Calculated properties

When a Zn atom (bonded to 5 O; 3.60 Å from the defect) at an O vacancy holding one H (charge -1; as H on metal; the missing O was bonded to 3 In and 1 Ga; nearest metals Ga at 1.5 Å, Zn at 1.9 Å, Ga at 2.2 Å, Zn at 3.2 Å and Ga at 3.3 Å) in InGaZnO₄ in the amorphous phase is calculated with r²SCAN (remark: such values missed their lab check; a learned potential made the glass; metals trap two of the electrons, and in HSE06 such forms are almost never as stable as charge +1), the quadrupole coupling C_Q of ⁶⁷Zn is 17.7 MHz and the field-gradient asymmetry η is 0.31.